Computed values

low-density non-crystalline InGaZnO4 (mass density 5.24 g/cm³), O atom (bonded to 2 Ga and 1 Zn; 3.84 Å from the defect) at interstitial H (charge +1; as a hydroxyl; nearest metals Ga at 2.5 Å, Zn at 2.7 Å, In at 2.9 Å, Ga at 3.0 Å and In at 3.0 Å) by DFT-r2SCAN (remark: such values missed their lab check; a learned potential made the glass) -> ¹⁷O quadrupolar coupling constant C_Q 5.82 MHz, asymmetry parameter of the nuclear quadrupole interaction 0.51